Computed values

1. amorphous HfO2 with 6.7 OH per nm², reaction [C4H9O3P]H* + Ru(EtCp)2 → [C4H9O3P]Ru(EtCp)* + EtCpH (Ru(EtCp)2 = bis(ethylcyclopentadienyl)ruthenium) at a full inhibitor layer of butylphosphonic acid (bound by BuPO3H2 + OH* → PC4H10O3* + H2O; 3.3 per nm²), less one molecule per cell,, 1.19 nm² cell: optB88-vdW//r2SCAN+rVV10 (remark: not checked against measurements; from a constrained structure, not a true saddle; one patch of a glass that a learned potential made) TS energy relative to separated reactants 1.18 eV, activation barrier relative to the adsorbed state 2.73 eV
2. amorphous SiO2 with 4.1 OH per nm², reaction O-H* + Ru(tmm)(CO)3 → O-Ru(CO)3(tmm·H)* (Ru(tmm)(CO)3 = tricarbonyl(trimethylenemethane)ruthenium) at a full inhibitor layer of benzotriazole (bound by benzotriazole + OH* → C6H4N3* + H2O; 2.1 per nm²), less one molecule per cell,, 1.45 nm² cell: HSE06-D3(BJ)//r2SCAN+rVV10 (remark: not checked against measurements; a lower path may exist; one patch of a glass that a learned potential made; the reference layer relaxed to a lower form; the slab has a lower form) TS energy relative to separated reactants 0.90 eV, activation barrier relative to the adsorbed state 1.67 eV, shift of the transition-state energy by the inhibitor, inhibited less uninhibited surface, each at its best site 0.78 eV